DFT results

Crystal & Space group & Case & Method & Result \\
\hline
Hf3PtS7Te & R3m, rhombohedral & - & MACE-MPA-0 (machine-learned potential) & B0 45 GPa \\
WC-type HfS & P-6m2, hexagonal & (11-20)-plane biaxial strain: -2.4% & GGA-PBEsol & mean atomic volume 16.2 Å³/atom \\
InGaN2 & P3m1, trigonal & - & r2SCAN-L & mean atomic volume 13.6 Å³/atom \\
W5MoN6 & P3m1, trigonal & - & rMS-RPBEl & mean atomic volume 11.7 Å³/atom \\
rocksalt ZrN & - & - & HISS & electronic DOS in a window of about ±0.2 eV centered on the Fermi energy 0.272 states/eV per atom; average band velocity magnitude at EF 12.17 10⁵ m/s \\
Sn3S4Se2 & C2/m, monoclinic & - & PET-MAD-S 1.6+D3(BJ) (machine-learned potential) & VRH shear modulus G 19.98 GPa; Hill-averaged Young's modulus 50.83 GPa; Poisson's ratio (Hill) 0.272 \\
Cs4ZnP2 & R-3m, rhombohedral & - & GGA-PBEsol & second-order elastic constant C33 33.89 GPa; second-order elastic constant C44 4.49 GPa; max. Γ phonon freq. (computed cell) 409.0 cm⁻¹; Poisson's ratio (Hill) 0.299; longitudinal wave velocity of the polycrystalline aggregate 2.487 km/s; shear sound speed (polycrystalline) 1.332 km/s \\
Sb2S2Se & R-3m & - & DFT-LDA & hole effective mass mh* harmonically averaged over directions 0.511 m0 \\
Ca2PdCuP2 & P-6m2, hexagonal & - & MACE-MPA-0 (machine-learned potential) & VRH shear modulus G 36.68 GPa; Hill-averaged Young's modulus 94.24 GPa; second-order elastic constant C11 155.6 GPa; second-order elastic constant C12 70.75 GPa; second-order elastic constant C13 44.40 GPa; second-order elastic constant C33 78.24 GPa \\
ZrAl3-type Pd3In & I4/mmm & +1% biaxial strain in the (100) plane & HSE06 hybrid DFT & calculated band-gap energy 0.00 eV \\
Sr6ZrO8 & Fm-3m, cubic & uniaxial [111] strain of +3% & CAM-B3LYP & calculated band-gap energy 8.21 eV \\
HgZn3S4 & Amm2, orthorhombic & - & r2SCAN meta-GGA & D_calc 5.174 g/cm3; average distance from each atom to its closest neighbor 2.360 angstrom; length of lattice vector a 3.887 angstrom; b lattice parameter 7.819 angstrom; c-axis length 11.09 angstrom; S-site bond length averaged over the 4 nearest neighbours 2.395 angstrom \\